Simulation summary

* bare rutile SnO2(110), top Sn atom (originally bonded to 5 O) carrying 3 acnac (the surface has 3 H on its O atoms; acnac = 4-iminopent-2-en-2-olate), 1.29 nm² cell: r²SCAN+rVV10 (remark: a state may be metastable; crowded by its periodic images; sensitive to the slab's thickness) Bader charge of the Sn atom 2.58 e, total ligand charge from Bader analysis -1.54 e, outward shift of the Sn atom 3.55 Å, minimum bond length of the Sn atom to the surface 2.01 Å, number of remaining Sn–surface bonds 1